Computed values

Formula; System; Method; Remark; Total energy referenced to the bulk rutile structure (space group P42/mnm) [meV per cation]; Bulk energy difference ΔE (parent crystal minus P42/mnm rutile) [meV per cation]
freestanding anatase-phase (I41/amd) TiO2 nanosheet with (112) faces and 6 cation layers; in-plane lattice constants optimized, areas taken before relaxation, unpassivated; HSE06 on r2SCAN+rVV10 geometries; "not checked against measurements; these methods wrongly put other TiO2 phases below rutile"; 171.0; -91.7